With optPBE-vdW, we obtain for BaZn2AlSn (space group I4mm) a density of states within about 0.2 eV of the Fermi energy of 0.369 states/eV per atom.
Calculations on VTa₃ (space group P4/mmm) (fixed VW₃ cell) with BLYP yield a density of states within about 0.2 eV of the Fermi energy of 1.498 states/eV per atom and a mean Fermi velocity ⟨vF⟩ of 4.538 10⁵ m/s.
With DFT (PBEsol), we obtain for CaYCuGa (space group F-43m) a density of states within about 0.2 eV of the Fermi energy of 0.596 states/eV per atom, a mean Fermi velocity ⟨vF⟩ of 4.673 10⁵ m/s, a Hill shear modulus of 31.34 GPa, a VRH Young's modulus of 80.06 GPa, an elastic stiffness c11 of 85.02 GPa and an elastic stiffness c12 of 47.42 GPa.
Calculations on antifluorite Rh₂As with DFT (PBEsol) yield a density of states within about 0.2 eV of the Fermi energy of 0.347 states/eV per atom, a mean Fermi velocity ⟨vF⟩ of 8.043 10⁵ m/s, a Hill shear modulus of 82.04 GPa, a VRH Young's modulus of 218.8 GPa, an elastic stiffness c11 of 392.2 GPa and an elastic stiffness c12 of 132.7 GPa.
Calculations on L12 titanium trialuminide (-0.5% uniaxial deformation along [110]) with hybrid DFT (HSE06) yield a density of states within about 0.2 eV of the Fermi energy of 0.491 states/eV per atom, a mean Fermi velocity ⟨vF⟩ of 5.852 10⁵ m/s, a strain-induced change in total energy of 0.215 meV per atom and a stress along the uniaxial loading direction (positive for tension) of -0.941 GPa.
Calculations on Sc5Co4Ni (space group P4/mmm) (+2.4% uniaxial strain along [100], other dimensions held) with DFT (LDA) yield a density of states within about 0.2 eV of the Fermi energy of 0.665 states/eV per atom, a spin polarisation near the Fermi level of 8.60 % and a highest spin magnetic moment among all atomic sites of 0.206 Bohr magnetons.
With r2SCAN+SOC, we obtain for HfMo₂SiC₄ (space group P3m1) (fixed TiMo₂SiC₄ cell) a density of states within about 0.2 eV of the Fermi energy of 0.195 states/eV per atom.
Calculations on CuSbSe (space group Pmn21) with rev-vdW-DF2 yield a density of states within about 0.2 eV of the Fermi energy of 0.337 states/eV per atom.
Calculations on NiAs-type palladium monotelluride ((0001)-plane biaxial strain: +1%) with rev-vdW-DF2 yield a density of states within about 0.2 eV of the Fermi energy of 0.549 states/eV per atom, a mean Fermi velocity ⟨vF⟩ of 5.564 10⁵ m/s, a strain-induced change in total energy of 2.091 meV per atom and a mean in-plane stress (negative in compression) of 1.428 GPa.
With DFT (r2SCAN), we obtain for HfNbCSb (space group P63mc) a density of states within about 0.2 eV of the Fermi energy of 0.267 states/eV per atom.
With LDA (VWN), we obtain for AgRuGa (space group Pmmm) a density of states within about 0.2 eV of the Fermi energy of 0.556 states/eV per atom.
With mBEEF, we obtain for niobium digermanide (NbGe₂) (space group I4/mmm) a density of states within about 0.2 eV of the Fermi energy of 0.300 states/eV per atom and a mean Fermi velocity ⟨vF⟩ of 7.121 10⁵ m/s.
With DFT (r2SCAN), we obtain for MoNbAl₂ (space group P4/mmm) (fixed TiNbAl₂ cell) a density of states within about 0.2 eV of the Fermi energy of 0.660 states/eV per atom, an unscreened plasma energy averaged over polarisation directions of 6.532 eV, an ab-plane unscreened plasma frequency of 6.702 eV, a bare c-axis plasma frequency ωp,c of 6.177 eV, an orientation-averaged ρλ product of 8.105 10⁻¹⁶ Ω m² and an ab-plane ρ × λ of 7.421 10⁻¹⁶ Ω m².
Calculations on Ru₂AuAl₃ (space group Cmmm) with DFT (r2SCAN) yield a density of states within about 0.2 eV of the Fermi energy of 0.183 states/eV per atom.
Calculations on LuOsSi₃ (space group I4mm) (fixed LaOsSi₃ cell) with DFT (PBEsol) yield a density of states within about 0.2 eV of the Fermi energy of 0.360 states/eV per atom.
With DFT (r2SCAN), we obtain for Y₂Zn₆In (space group P3̄m1) a density of states within about 0.2 eV of the Fermi energy of 0.549 states/eV per atom.
With DFT (PBEsol), we obtain for YAuInAl₄ (space group P4/mmm) (fixed YRhInAl₄ cell) a density of states within about 0.2 eV of the Fermi energy of 0.302 states/eV per atom.
Calculations on Ni₄Au (space group C2/m) with DFT (r2SCAN) yield a density of states within about 0.2 eV of the Fermi energy of 1.142 states/eV per atom, a spin polarisation near the Fermi level of -74.80 % and a highest spin magnetic moment among all atomic sites of 0.829 Bohr magnetons.
With DFT (LDA), we obtain for Hf₃VCN₃ (space group Pmmm) (fixed Hf₃TiCN₃ cell) (remark: doubtful) a density of states within about 0.2 eV of the Fermi energy of 0.450 states/eV per atom and a highest spin magnetic moment among all atomic sites of 1.160 Bohr magnetons.
With DFT (LDA), we obtain for Ag₂CuSiS₄ (space group I4̄) a density of states within about 0.2 eV of the Fermi energy of 0.716 states/eV per atom.
Calculations on Rh₃Sn (space group I4/mmm) ((100)-plane biaxial strain: -3%) with r2SCAN+SOC yield a density of states within about 0.2 eV of the Fermi energy of 1.272 states/eV per atom and a mean Fermi velocity ⟨vF⟩ of 1.992 10⁵ m/s.
With DFT (PBEsol), we obtain for IrRh2Ga3 (space group P4/mmm) a density of states within about 0.2 eV of the Fermi energy of 0.381 states/eV per atom, a Hill shear modulus of 68.80 GPa, a VRH Young's modulus of 187.1 GPa, an elastic stiffness c11 of 304.2 GPa, an elastic stiffness c12 of 181.3 GPa and an elastic stiffness c13 of 184.1 GPa.
With WC, we obtain for infinite-layer CaCuO₂ a density of states within about 0.2 eV of the Fermi energy of 0.177 states/eV per atom and a mean Fermi velocity ⟨vF⟩ of 6.669 10⁵ m/s.
With optB86b-vdW+U, we obtain for CaAuGe (space group P6̄m2) a density of states within about 0.2 eV of the Fermi energy of 0.316 states/eV per atom and a mean Fermi velocity ⟨vF⟩ of 7.035 10⁵ m/s.
Calculations on VW3CN3 (space group Amm2) with hybrid DFT (HSE06) yield a density of states within about 0.2 eV of the Fermi energy of 0.335 states/eV per atom.
With hybrid DFT (HSE06), we obtain for Sc₃RuCu₂ (space group P4/mmm) a density of states within about 0.2 eV of the Fermi energy of 0.505 states/eV per atom.
With DFT (PBEsol), we obtain for In₃Ga (space group I4/mmm) a density of states within about 0.2 eV of the Fermi energy of 0.435 states/eV per atom, an unscreened plasma energy averaged over polarisation directions of 10.24 eV, an ab-plane unscreened plasma frequency of 10.26 eV, a bare c-axis plasma frequency ωp,c of 10.21 eV, an orientation-averaged ρλ product of 7.260 10⁻¹⁶ Ω m² and an ab-plane ρ × λ of 7.282 10⁻¹⁶ Ω m².
With hybrid DFT (HSE06), we obtain for BaZn (space group Cmcm) a density of states within about 0.2 eV of the Fermi energy of 0.667 states/eV per atom and a mean Fermi velocity ⟨vF⟩ of 3.345 10⁵ m/s.
Calculations on ZrNbAl4 (space group F-43m) (-0.5% biaxial strain in the (001) plane) with DFT (r2SCAN) yield a density of states within about 0.2 eV of the Fermi energy of 0.357 states/eV per atom, a strain-induced change in total energy of 0.821 meV per atom and a mean in-plane stress (negative in compression) of -1.600 GPa.
With DFT (LDA), we obtain for W₅GeSi₄ (space group P4/mmm) (remark: doubtful) a density of states within about 0.2 eV of the Fermi energy of 0.912 states/eV per atom.
With rev-vdW-DF2, we obtain for B2 RuAl (space group Pm-3m) (-1.2% uniaxial strain along [001]) a density of states within about 0.2 eV of the Fermi energy of 0.793 states/eV per atom, a mean Fermi velocity ⟨vF⟩ of 5.562 10⁵ m/s, an unscreened plasma energy averaged over polarisation directions of 7.839 eV, an ab-plane unscreened plasma frequency of 7.821 eV, a bare c-axis plasma frequency ωp,c of 7.876 eV and an orientation-averaged ρλ product of 5.519 10⁻¹⁶ Ω m².
Calculations on C₂GeSi (space group P3m1) with DFT (LDA) yield a density of states within about 0.2 eV of the Fermi energy of 0.203 states/eV per atom.